{"compound": "amorphous SiOₓ with x = 1.5 (modelled as Si44O66)", "system": "reaction Si-Si + HCl → Si-Cl + H-Si of one molecule with one Si-Si bond, at one 2.33 Å bond picked as typical, with the attacked Si bonded to 3 O and 1 Si, and the leaving Si to 1 O and 3 Si at angles of 104°, 108° and 114° to the bond", "method": "transition-state theory on r²SCAN+rVV10", "remark": "not checked against measurements; the glass is a bond-switching model; other bonds change too; may be several orders of magnitude too high; no tunnelling or back reaction", "log10(k/s⁻¹) at 25 °C, with the molecule already next to the bond": -17.5, "log10 per-bond rate (s⁻¹, equilibrated with 1 bar of gas, 25 °C)": -20.9}
{"compound": "cubic In₂O₃", "system": "Sn substituting for In next to C substituting for O, charge 0, spin 1/2, on the In site with 6 O at a mean 2.18 Å, about C1 symmetry, nucleus: In with 5 O at 2.12 to 2.29 Å and 1 C at 2.40 Å, 2.4 Å from the atom with the most spin", "method": "r²SCAN on HSE06 geometries", "remark": "the isotropic part lacks core polarization", "isotropic hyperfine coupling constant a_iso for ¹¹⁵In [MHz]": 366, "¹¹⁵In dipolar hyperfine coupling T (A∥ = A_iso + 2T) [MHz]": 40.8}